DFT results

Q: What does r2SCAN give for ZnGa2SiN4 (space group Pmn21)?
A: The calculated electronic band gap is 3.21 eV.

Q: What does DD-r2SCANH with spin-orbit coupling give for NaNbO3 (space group I4/m)?
A: The calculated electronic band gap is 6.98 eV.
Experiment gives NaNbO3 (Pbcm) a band gap of 3.4 eV (approximate typical value).